{"formula": "Mg3SiGe2N6", "sg": "P31c, No. 159", "xc": "r2SCAN meta-GGA", "remark": "doubtful: it includes the strain energy of another functional's geometry", "E − E(P31m order, 67% unlike pairs) [meV per atom]": 3.036}
{"formula": "Ga3LiNa2S3Se3", "sg": "P31m, No. 157", "case": "P31m order with 33% unlike pairs", "xc": "SevenNet-l3i5 (machine-learned potential)", "E − E(P31m order, 67% unlike pairs) [meV per atom]": -2.627}
{"formula": "Al3Ga3As2PSb3", "sg": "P31c, No. 159", "xc": "SCAN", "remark": "doubtful: it includes the strain energy of another functional's geometry", "E − E(P31m order, 67% unlike pairs) [meV per atom]": 0.992}